HSE06 ΔSCF on r2SCAN+rVV10 geometries run on OH-terminated amorphous HfO2 (6.7 OH nm⁻²), surface O atom (bonded to 2 Hf, and to B of the adsorbate; 1.6 Å below the adsorbate-free surface's top heavy atom) beside intact adsorbed BCl3, surface concentration Γ = 0.84 nm⁻² (remark: its lab check passed, but had no case like this; one small patch, and a learned potential made the glass; a bond of the surface opens) finished: core-level O 1s binding energy (from the vacuum level of the adsorbate-free surface, calibrated to one measured line) = 535.81 eV, core-level O 1s binding-energy shift (relative to the substrate's own line) = 1.46 eV
r2SCAN+rVV10 run on amorphous MoO3 with 4.1 OH per nm² (a model of molybdenum's native oxide), reaction O-H* + HfCp(OMe)3 → O-Hf(OMe)3* + CpH (HfCp(OMe)3 = (cyclopentadienyl)trimethoxohafnium), 1.46 nm² cell (remark: not checked against measurements; one patch of a glass that a learned potential made) finished: reaction energy (from the separated reactants to the adsorbed products) = -1.42 eV, reaction energy (from the separated reactants to the separated products) = -1.12 eV, desorption energy of the gaseous product = 0.31 eV
rev-vdW-DF2//r2SCAN+rVV10 run on bare Ru(0001), HfCl4 adsorbed on a full inhibitor layer of benzotriazole (bound by benzotriazole → C6H5N3*; 1.9 per nm²), 1.57 nm² cell (remark: not checked against measurements) finished: molecular adsorption energy (negative if bound) = -2.22 eV
r2SCAN run on Dy-doped, O-deficient tetragonal HfO2 (P42/nmc) with Dy on 6.25% of cation sites and compensating vacancies on 1.56% of O sites, zero stress, one Hf30Dy2O63 special quasirandom structure (SQS) (remark: not checked against measurements; the tetragonal cell is distorted, and is tetragonal only on average; the atoms moved further after the cell was relaxed, which leaves some stress) finished: shortest edge of the pseudocubic cell = 5.085 Å, middle edge of the pseudocubic cell = 5.094 Å, longest edge of the pseudocubic cell = 5.186 Å
PBEsol on rescaled r2SCAN geometries run on Cu (copper) in #225, substrate-free layer, 0.51 nm thick, parallel to the (110) plane, 4 ML, T = 300 K, I ∥ [001] (remark: not checked against measurements) finished: ballistic conductance per width (Fermi level shifted by -0.2 eV) = 7.02 G₀/nm, ballistic conductance per width (Fermi level shifted by -0.1 eV) = 7.30 G₀/nm, ballistic conductance per width (Fermi level shifted by +0.1 eV) = 7.75 G₀/nm, ballistic conductance per width (Fermi level shifted by +0.2 eV) = 7.91 G₀/nm
r2SCAN+rVV10 run on CH2-bridged OSG (SiCOH) with CH2 at 25% of the bridging sites (modeled as Si32C16O48H32), reaction Si-C + HCl → Si-Cl + H-C of one molecule with one Si-C bond, one bond selected for low ETS, r = 1.87 Å, θ(Si–C–X) = 108°/108°/120°, nearest neighbors of attacked Si: 2 O and 2 C, of leaving C: 2 H and 2 Si (remark: barely checked against measurements; the glass is a bond-switching model; probably about 0.2 eV too low, to judge by coupled cluster on molecules) finished: transition-state energy (relative to the free gas and the empty glass) = 1.07 eV, activation barrier (from the molecule's lowest state beside the bond) = 1.39 eV
scalar-relativistic LDA run on helium–zirconium neutral-atom pair in isolation, head-on approach along the lowest potential curve found, at the stated c.m. energy (remark: not checked against measurements) finished: distance of closest approach (at 1 eV) = 1.579 Å, distance of closest approach (at 3 eV) = 1.391 Å, distance of closest approach (at 10 eV) = 1.150 Å, distance of closest approach (at 30 eV) = 0.902 Å, distance of closest approach (at 100 eV) = 0.639 Å, distance of closest approach (at 300 eV) = 0.4399 Å
PBEsol on r2SCAN+rVV10 geometries run on periodic stack of TiO2 and SnO2 (110) layers sharing one rutile lattice, alternating 1 and 1 cation layers, stress-free, space group Pm, axes of the ideal rutile cell with a ≤ b (remark: this method missed its lab check) finished: optical permittivity along a = 5.20, optical permittivity along b = 5.20, optical permittivity along c = 6.29
rev-vdW-DF2 run on the reaction ZrCl4* + Si* → ZrCl3* + SiCl* on Si-terminated ZrSi2(021) (axes c < a < b) (remark: this method puts whole depositions too far uphill) finished: reaction energy (each species adsorbed separately) = -0.28 eV
transition-state theory on ωB97M-V//r2SCAN+rVV10 run on α-cristobalite SiO2(101) with 4.9 single silanols per nm², reaction O-AlEt2* → O-Al(CH2CH2)* + C2H6 (hydrogen transfer between ligands; following O-H* + AlEt3 → O-AlEt2* + C2H6; the grafted Al is bonded to one O and one OH of the surface), 1.63 nm² cell (remark: not checked against measurements; a lower path may exist) finished: log10 of the rate constant of crossing the barrier in s⁻¹ (100 °C) = -29.3, log10 of the rate constant of crossing the barrier in s⁻¹ (200 °C) = -20.4, log10 of the rate constant of crossing the barrier in s⁻¹ (300 °C) = -14.5, log10 of the rate constant of crossing the barrier in s⁻¹ (400 °C) = -10.4
transition-state theory on r2SCAN+rVV10 (no better than guessing on published processes) run on bare W(110) vs. methylated amorphous SiO2 standing in for SiOCH, σ(Si-CH3) = 2.8 nm⁻², σ(OH) = 1.4 nm⁻², initial uptake of tetrakis(dimethylamido)hafnium after the inhibitor aniline (100 Pa; a layer with a one-molecule gap in each cell wherever it stays), precursor partial pressure 10 Pa (remark: this method missed its lab check on sticking probabilities; first steps on ideal surfaces, not a film's selectivity; one patch of a glass that a learned potential made; the slab may have a lower form; this approach missed its lab check on selectivity; uptake on SiOCH is rough; uptake on W(110) may be too high) finished: log10 of the uptake rate on W(110) over that on SiOCH (150 °C) = 0.0, log10 of the uptake rate on W(110) over that on SiOCH (250 °C) = 0.0, log10 of the uptake rate on W(110) over that on SiOCH (350 °C) = 0.0
one-shot HSE06 on r2SCAN+rVV10 orbitals and geometries run on freestanding (001)-oriented Hf0.5Zr0.5O2 thin film 6 cation layers thick, cut from the ferroelectric orthorhombic Pca2_1 phase, polar axis c, Hf and Zr in alternate planes, at -1.5% biaxial strain, with 1 × (OH⁻ added on the positive face and H⁺ added on the negative face) per 26 Å² cell (remark: not checked against measurements; rough, as the bare film leaves this phase) finished: energy change from the bare film (per pair of charges put on the faces, taking up H2O, negative if favorable) = -0.107 eV
r2SCAN-D4//ωB97X-D3(BJ) run on gaseous SeCl(SMe), name: chloro(methanethiolato)selenium (remark: not checked against measurements) finished: vertical ionization energy = 8.80 eV, adiabatic ionization energy = 8.42 eV, vertical electron affinity = 0.47 eV, adiabatic electron affinity = 1.76 eV, anion vertical detachment energy = 2.78 eV
RPBE run on AlN (aluminum nitride) in #186, ordered Y-for-Al substitution (1 per 4 Al sites), hexagonal wurtzite, P3m1-symmetric Al3YN4 cell with no net charge, containing pure Y (0001) atomic layers, stretched along [0001], free of lateral and shear stress finished: true tensile stress (at 13.8% tensile strain) = 26.1 GPa, true tensile stress (at 15% tensile strain) = 25.8 GPa, true tensile stress (at 15.6% tensile strain) = 25.4 GPa, true tensile stress (at 16.2% tensile strain) = 24.7 GPa, true tensile stress (at 17.5% tensile strain) = 15.7 GPa
r2SCAN run on 4H-silicon carbide, complex formed by a Si vacancy and Te incorporated on the Si sublattice (V_Si–Te_Si), at the global minimum of its migration energy profile (remark: not checked against measurements) finished: lowest principal value of the elastic dipole (positive if it expands the crystal) (charge -2, Fermi level at the valence band top) = -5.2 eV, middle principal value of the elastic dipole (positive if it expands the crystal) (charge -2, Fermi level at the valence band top) = 9.6 eV, highest principal value of the elastic dipole (positive if it expands the crystal) (charge -2, Fermi level at the valence band top) = 19.7 eV
HSE06 run on an adatom of Co on free-standing monolayer 2H-MoTe2 (remark: a charge is only barely stable) finished: highest stable charge = 1 e, lowest stable charge = -1 e
LDA run on polar orthorhombic (Pca21) ZrO2 with La on 6.25% of the cation sites and compensating vacancies on 1.56% of the O sites, (001)-oriented film at -2% biaxial strain, single Zr30La2O63 special quasirandom structure (remark: not checked against measurements) finished: lattice constant a = 5.134 Å, lattice constant b = 4.941 Å, lattice constant c = 5.153 Å
rev-vdW-DF2 run on oxygen interstitial in the subsurface region of NiSi2(111) (Si-terminated), O coverage of 2.0 atoms/nm², most favorable site 2.58 to 5.16 Å beneath the surface (remark: a whole plane shifted sideways, so it may depend on the slab's size) finished: largest displacement of a host atom = 0.59 Å, strain energy of the host lattice = 1.85 eV
CCSD(T)//ωB97X-D3(BJ) run on gas-phase dissociation MoO2Cl(OEt) → MoOCl(OEt) + O (remark: not checked against measurements; some of this molecule's thresholds have a large triples correction) finished: bond dissociation energy at 0 K = 6.43 eV
r2SCAN run on Mn→Ir substitution (Mn in place of Ir) at the Σ3 (112)[1-10] symmetric tilt GB in CsCl-structure IrAl, 1 solute atom per 0.88 nm² (remark: not checked against measurements) finished: Rice-Wang change in the work of separation per solute atom (negative if embrittling) (solute at its most stable site on either fracture surface) = -1.34 eV, change in the work of separation per area (solute at its most stable site on either fracture surface) = -0.24 J/m², free-surface segregation energy from a substitutional site in bulk IrAl (negative if bound) (solute at its most stable site on either fracture surface) = -1.25 eV
optB88-vdW//r2SCAN+rVV10 run on amorphous Ta2O5 surface with an OH density of 4.7 nm⁻², reaction Hf(OiPr)4 → Hf(OiPr)3* + OiPr* (Hf(OiPr)4 = tetraisopropoxohafnium), cell footprint 1.27 nm² (remark: not checked against measurements; one patch of a glass that a learned potential made; the slab has a lower form) finished: reaction energy (from the separated reactants to the adsorbed products) = -3.22 eV
r2SCAN+rVV10 run on amorphous Al2O3 surface with an OH density of 7.2 nm⁻², reaction Mo(cht)(CO)3 → Mo(cht)(CO)2* + CO (Mo(cht)(CO)3 = tricarbonyl(cycloheptatriene)molybdenum), cell footprint 1.11 nm² (remark: one patch of a glass that a learned potential made; the slab has a lower form) finished: length of the new Mo-O bond in the product = 2.23 Å
r2SCAN-D4//ωB97X-D3(BJ) run on gas-phase DI process e⁻ + BH3(OH2) → 2e⁻ + BH3⁺ + H2O (remark: not checked against measurements) finished: thermochemical threshold energy at 0 K = 12.25 eV
B2GP-PLYP-D3(BJ)//ωB97X-D3(BJ) run on the gas-phase dissociative ionization e⁻ + [NbF5]2 → NbF5⁺ + NbF5 + 2 e⁻ (remark: not checked against measurements) finished: thermochemical threshold energy at 0 K = 14.32 eV